Simulation summary

- Zn2Ag6Au, thin film exposing the (110) face, about 11 Å thick, orientation given in the ordered crystal's axes, with indium in place of the outermost silver: HISS theoretical energy band gap 0.00 eV
- Pb2Sr2S2TeSe (space group #6): HSE06 theoretical energy band gap 2.27 eV
- ScHfN (space group P3m1), (11-20) surface, 4.8 Å film: HISS theoretical energy band gap 0.00 eV
- CoIrTa (space group #194): vdW-DF-cx theoretical energy band gap 0.00 eV
- GaYN2 (space group #156), (11-20) slab, thickness t = 7.0 Å: HSEsol theoretical energy band gap 2.40 eV
- TiRu4Ge3 (space group Pmmm): r2SCAN theoretical energy band gap 0.00 eV
- In4Ni3 (space group #12), (110) slab, thickness t = 3.9 Å: HISS theoretical energy band gap 0.00 eV
- HgTl2Se2 (space group #55): HISS theoretical energy band gap 1.18 eV